Calculated properties

Ru diffusing along the Σ7 (321) grain boundary with symmetric tilt about [-111] in face-centred cubic Rh | GGA-PBEsol (remark: the same calculation in r2SCAN missed its lab check; may depend on the cell's width) | diffusion barrier of the Ru interstitial or interstitialcy along [1-45] 1.62 eV
a-InGaO (In:Ga = 1:5), In atom (with a share of the trapped electrons; neighbours O at 2.15, 2.20, 2.33 and 2.34 Å; nearest metal Ga at 2.62 Å; 2.82 Å from the defect) at interstitial H (charge -1; as a hydroxyl; nearest metals Ga at 2.3 Å, Ga at 2.7 Å, Ga at 2.7 Å, Ga at 2.7 Å and In at 2.8 Å) | r2SCAN ΔSCF (remark: not checked against measurements; a learned potential made the glass; metals trap two of the electrons, and in HSE06 such forms are almost never as stable as charge +1; includes a lasting rearrangement of the glass; without the cell's charged background, about 0.2 eV higher per unit of positive charge) | In 3d chemical shift in binding energy, referenced to the average of all In sites in the defect-free film -0.26 eV
product complex of the gas-phase protolysis Ir(Me-amd)(CO)2 + CH3OH → Ir(CH3O)(CO)2 + HMe-amd, singlet; HMe-amd: N,N'-dimethylacetamidine, Me-amd: N,N'-dimethylacetamidinate | ωB97X-D3(BJ) | entropy relative to the separated reactants at 298 K and 1 bar -178.9 J/(mol K) | net charge of the first reactant fragment from Hirshfeld population analysis 0.14 e
otherwise H-covered 4H-SiC(11-20), reaction SiH3CH3(g) → SiH2CH3* + H* (dissociative adsorption; SiH2CH3 goes to the C atom and H to the Si atom) at two bonded surface atoms (bare Si and bare C), 1.07 nm² cell | HSE06-D3(BJ)//r2SCAN+rVV10 with a ωB97M-V cluster correction (remark: r2SCAN+rVV10 missed its lab check on barriers) | barrier height ΔE‡ referenced to the adsorbed reactant state 0.23 eV | ETS relative to the separated reactants -0.40 eV | reverse barrier 2.53 eV | maximum cumulative rise in energy from any state to a later one on the reaction profile, net of any dips 0.23 eV
gas-phase dissociative ionization e⁻ + SbCl2(NEt2) → SbCl(NEt2) + Cl⁺ + 2 e⁻ | PBE0-D3(BJ)//ωB97X-D3(BJ) (remark: not checked against measurements) | Eth (thermochemical, 0 K) 16.45 eV
ScAl7N8 [Cm, No. 8], Gd_{Al} defect, an ordered alloy, on the 2a site with 4 N neighbours at a mean 1.91 Å, with the pure elements as reservoirs | r2SCAN with HSE06 band edges (remark: not converged with the cell's size; the guest's 4f shell is frozen; not checked against measurements) | formation energy with the Fermi level at midgap 1.31 eV | stable charge state q at midgap EF 0.00 e
(2×1)-reconstructed Si0.5Ge0.5(100) surface with each dimer atom terminated by one fluorine atom, etch step F2(g) → F (on a further Ge) + F (on the site's neighbour Si and a further Ge), with the surface's Si-Ge parted (the first reaction of F2 near the Si-Si back bond of (*Si)2SiF2; once the site has reacted with 1 F2), near the site: one Si that starts bonded to Si at 2.33, Ge at 2.39, Ge at 2.39 and Ge at 2.40 Å, 1.22 nm² cell | r2SCAN+rVV10 (remark: one random arrangement of the alloy) | scissile F–F bond length in the transition-state geometry 1.43 Å
Sb_4 cluster on α-cristobalite SiO2(101) (2.4 OSiMe3/nm², 2.4 OH/nm²), lowest form found, unreacted with the surface | rev-vdW-DF2 (remark: the same calculation in r2SCAN+rVV10 missed its lab check; an atom lies within the surface; may include a change of the surface itself; includes the cost of raising sunken adatoms to the surface) | energy gain per atom on clustering of isolated adatoms (positive if clustering is favorable) 2.28 eV
nickel disilicide [Fm-3m, No. 225], interstitial Zn diffusion | PBEsol on r2SCAN geometries (remark: not checked against measurements) | migration barrier in all three dimensions 1.08 eV | formation energy of the highest transition state for Zn migration, referenced to bulk Zn 4.42 eV
HI* → H* + I* on Br-precovered Mo(110) (6.2 Br/nm²), 1.12 nm² cell | harmonic transition-state theory on RPBE//rev-vdW-DF2 (remark: the saddle is mainly another motion than the bond's breaking; the reactant is unbound in this method, so this means little) | base-10 logarithm of the forward reaction rate constant in s⁻¹ at 200 °C 12.3 | base-10 logarithm of the forward reaction rate constant in s⁻¹ at 300 °C 12.5 | base-10 logarithm of the forward reaction rate constant in s⁻¹ at 400 °C 12.6
AlN(10-10), with one NH2 on each top Al and one H on each top N, band of the N-H stretch of NH bonded to Al and Hf (one mode per cell) at the reacting site after the step N-H* + N-Hf(NH2)3* → (N)2Hf(NH2)2* + NH3 (earlier: HfCl4 binds at N-H and loses Cl as HCl, then NH3 replaces the grafted group's Cl with NH2, releasing HCl (three times)), 0.9 nm² cell | GGA-PBEsol (remark: not checked against measurements; the product may have lower forms) | infrared intensity per cell for polarization perpendicular to the surface 0.3 km/mol
Nb at the coincidence interface of Cu(111) with Ru(0001), substituting on the most open Cu site, one solute atom per 0.72 nm², matched at 13:12 surface cells, rotated by 16.1°, Ru strained by -2.7% and -2.7% | r2SCAN meta-GGA (remark: not checked against measurements; an idealized interface, with no sites tried inside the Ru) | energy change on moving the solute from a substitutional site in bulk Cu to the segregation site -1.38 eV